Within r²SCAN, a (100)-oriented ScNbCo2Sb2 surface [Pmn21] (10.5 Å thick film) is found to have an electron affinity χ of 3.95 eV.
The (100) surface of Tl4InBr5 [I4/m] (5.2 Å film) was studied in HSE06, where its electron affinity χ equals 2.51 eV.
a (010)-oriented InAl3As3Sb surface [Cm] (8.3 Å thick film) was studied in r²SCAN+D3(BJ), where its electron affinity χ equals 4.03 eV.
a (10-11)-oriented GaSiO3 surface [P-31m] (10.1 Å thick film) was studied in r²SCAN, where its electron affinity χ equals 3.45 eV.
A 2D sheet of SnGeS3 [P21/c] (2 monolayers) was studied in r²SCAN+rVV10, where its electron affinity χ equals 3.82 eV.
Within r²SCAN+D3(BJ)-ATM, a 2D sheet of Hf2Zr2S5Te3 [Pm] (thickness 1 layer) is found to have an electron affinity χ of 5.12 eV.
Within TM, a (10-10)-oriented Ga2AlSb3 surface [P63mc] (3.7 Å thick film) is found to have an electron affinity χ of 3.68 eV.
Within HSE06, a (110)-oriented K3BP2 surface [C2/c] (6.2 Å thick film) is found to have an electron affinity χ of 1.39 eV.
Within r²SCAN+D3(BJ)-ATM, the (010) surface of Y4AlCl5 [C2/m] (7.5 Å film) is found to have an electron affinity χ of 2.84 eV.
Within HISS, a (11-20)-oriented CdZn3S4 surface [R3m] (5.8 Å thick film) is found to have an electron affinity χ of 3.25 eV.
Within r²SCAN+D4, a 2D sheet of BiSbTe3 [R3m] (thickness 1 layer) (remark: doubtful) is found to have an electron affinity χ of 4.29 eV.
Within rev-vdW-DF2, a 2D sheet of Sn3S4Se2 [C2/m] (thickness 1 layer) is found to have an electron affinity χ of 5.44 eV.
a (101)-oriented Cs2SeF4Cl2 surface [I4/m] (11.6 Å thick film) was studied in LDA, where its electron affinity χ equals 3.25 eV.
Within PBEsol+D3(BJ), a sheet of GaSe [C2/m] (2 layers) is found to have an electron affinity χ of 3.83 eV. Experimentally, GaSe (phase not stated) has an electron affinity of 3.35 eV.
a (001)-oriented RbSrCl3 surface [Pnma] (7.6 Å thick film) was studied in HSE06, where its electron affinity χ equals 1.75 eV.
a (101)-oriented Rb2ZrCl4Br2 surface [I4/m] (17.9 Å thick film) was studied in PBEsol, where its electron affinity χ equals 3.45 eV.
a (110)-oriented ferroelectric orthorhombic HfO2 surface (3.6 Å thick film) was studied in HSE06, where its electron affinity χ equals 1.74 eV. Measurements on HfO2 (phase not stated) find an electron affinity of 2.7 eV.
Within r²SCAN, a (10-11)-oriented SrBi2O6 surface [P63/mcm] (8.8 Å thick film) is found to have an electron affinity χ of 6.19 eV.
A 2D sheet of Cu2CrS4 [P-42m] (thickness 1 layer) was studied in r²SCAN+rVV10, where its electron affinity χ equals 5.11 eV.
A 2D sheet of BiSb2GaSe6 [Cm] (3 monolayers) was studied in HSEsol+SOC (remark: doubtful), where its electron affinity χ equals 5.14 eV.
The (110) surface of NaBi3O4Br2 [Amm2] (3.9 Å film) was studied in PBEsol, where its electron affinity χ equals 3.03 eV.
Within HLE17, a (11-20)-oriented SrAlSiH surface [P3m1] (16.8 Å thick film) is found to have an electron affinity χ of 3.71 eV.
Within r²SCAN, a (11-20)-oriented SrCaNF surface [R3m] (7.2 Å thick film) is found to have an electron affinity χ of 1.61 eV.
Within HSE06, the (010) surface of Ca5S4Se [C2/m] (8.0 Å film) is found to have an electron affinity χ of 1.87 eV.
a (10-10)-oriented Rb2CdSnCl6 surface [R-3] (8.7 Å thick film) was studied in LDA, where its electron affinity χ equals 3.76 eV.
Within r²SCAN, a (010)-oriented Cs2SiH2F4 surface [C2/m] (5.9 Å thick film) is found to have an electron affinity χ of 0.84 eV.
a (100)-oriented Ba2HgSb2 surface [Cmc21] (4.9 Å thick film) was studied in HSE06, where its electron affinity χ equals 1.46 eV.
a (100)-oriented Sr3AsSb surface [Pmmn] (9.5 Å thick film) was studied in LDA, where its electron affinity χ equals 2.20 eV.
Within PBEsol, the (001) surface of TiVO4 [P21/m] (17.9 Å film) is found to have an electron affinity χ of 4.33 eV.
The (100) surface of BiInO3 [Pna21] (11.9 Å film) was studied in EV93, where its electron affinity χ equals 2.74 eV.
Within r²SCAN, a (010)-oriented LaCuO3 surface [Ama2] (6.3 Å thick film) is found to have an electron affinity χ of 3.95 eV.
Within r²SCAN+D3(BJ), a (100)-oriented CaMgSb2 surface [Pmmn] (4.4 Å thick film) is found to have an electron affinity χ of 3.88 eV.